## interface between Ho and AlGaAs₂(110)
r2SCAN with HSE06 band edges results
remark: this method failed a lab check: a barrier's change between two contacts on one III–V crystal; this method failed a lab check: a barrier's change between two nitrides or other such compounds on Si or Ge; 4f levels left out
Ec − EF at the interface: 0.547 eV
EF − Ev at the interface: 1.19 eV